When Pb on the Sb site in trigonal Ba6PtSb2 (P31m, trigonal) (on 1 of 6 sublattice sites) is calculated with r²SCAN, the substitution energy is 1.04 eV.